Calculated properties

interstitial O near the interface of SiO2 on the polar faces of Al0.25Ga0.75N (0.5 Å into the amorphous SiO2 from interface 2, the N face, (000-1), of Al0.25Ga0.75N against SiO2, bonded to 1 Ga + 1 Si at charge +2, bonded to 1 Ga + 1 Si at charge -2) was studied in TASK (remark: one site in one model; shallow levels aren't counted; includes a wider rearrangement of the stack; the defect moves or rebonds away from this site; its depth differs with its charge), where its q(EF = E_VBM), Al₀.₂₅Ga₀.₇₅N equals 2 e and its q(EF = E_CBM), Al₀.₂₅Ga₀.₇₅N equals -2 e.
Within TASK, an interfacial N dangling bond backed by two Si and one Al, with F added, in Si₃N₄ on the polar faces of Al₀.₂₅Ga₀.₇₅N (1.1 Å into the amorphous Si3N4 from interface 1, the metal face, (0001), of Al0.25Ga0.75N against Si3N4) (remark: one site in one model; shallow levels aren't counted; a lower structure may be missing; the passivant doesn't stay bonded at the defect; the defect moves or rebonds away from this site; a nearby site is lower; a lower state of another sort isn't counted) is found to have a q(EF = E_VBM), Al₀.₂₅Ga₀.₇₅N of 0.00 e and a q(EF = E_CBM), Al₀.₂₅Ga₀.₇₅N of -2 e.